Computed values

Al (Fm-3m), substitutional In on the Al site at the 1/2⟨110⟩ 60° dislocation, dislocation with b = 1/2⟨110⟩ lying along ⟨110⟩ in the (111) slip plane, defect–image distance 8.5 Å along the line by PBEsol => shortest bond length of In at the dislocation core 2.84 Å, q_Löwdin(In) at the dislocation core -0.06 e, distance from the dislocation core center to the most stable site 2.9 Å, excess Voronoi volume of its most stable site in the clean dislocation core 8.2 %
Nb (Im-3m), substitutional In (Nb site) at the 1/2⟨111⟩ dislocation of screw character, b = 1/2⟨111⟩, line direction ⟨111⟩, defect spacing of 8.5 Å along the line by PBEsol => shortest bond length of In at the dislocation core 2.87 Å, q_Löwdin(In) at the dislocation core -0.76 e, distance from the dislocation core center to the most stable site 6.0 Å, excess Voronoi volume of its most stable site in the clean dislocation core 0.3 %